First-principles data

- Mg2Te3O8 (C2/c): r2SCAN smallest principal value of the conduction-band effective mass tensor 1.44 m_0, largest principal value of the conduction-band effective mass tensor 5.56 m_0, vertical energy gap from the conduction band edge to the next band up 0.14 eV, minimum interband spacing to the next-higher band over near-edge electron states 0.00 eV, absolute CBM offset between spin channels 0.00 eV, minimum eigenvalue of the hole effective-mass tensor 0.82 m_0
- GeIBr (P-3m1): a calculation of effective masses (r2SCAN on HSE06+D3's structure, without spin-orbit coupling) smallest principal value of the conduction-band effective mass tensor 0.27 m_0, largest principal value of the conduction-band effective mass tensor 2.03 m_0, m*_DOS,e 0.47 m_0, vertical energy gap from the conduction band edge to the next band up 0.26 eV, minimum interband spacing to the next-higher band over near-edge electron states 0.09 eV, absolute CBM offset between spin channels 0.00 eV
- HgGa4As4S (R3m): r2SCAN+rVV10 smallest principal value of the conduction-band effective mass tensor 0.06 m_0, largest principal value of the conduction-band effective mass tensor 0.06 m_0, vertical energy gap from the conduction band edge to the next band up 0.67 eV, minimum interband spacing to the next-higher band over near-edge electron states 0.57 eV, absolute CBM offset between spin channels 0.00 eV, minimum eigenvalue of the hole effective-mass tensor 0.26 m_0
- orthorhombic dicalcium germanide: r2SCAN smallest principal value of the conduction-band effective mass tensor 0.15 m_0, largest principal value of the conduction-band effective mass tensor 0.74 m_0, vertical energy gap from the conduction band edge to the next band up 0.74 eV, minimum interband spacing to the next-higher band over near-edge electron states 0.58 eV, absolute CBM offset between spin channels 0.00 eV, minimum eigenvalue of the hole effective-mass tensor 0.19 m_0
- Ag3VO4 (silver orthovanadate) (C2/c): r2SCAN+rVV10 smallest principal value of the conduction-band effective mass tensor 0.91 m_0, largest principal value of the conduction-band effective mass tensor 3.63 m_0, vertical energy gap from the conduction band edge to the next band up 1.07 eV, minimum interband spacing to the next-higher band over near-edge electron states 0.72 eV, absolute CBM offset between spin channels 0.00 eV, minimum eigenvalue of the hole effective-mass tensor 0.70 m_0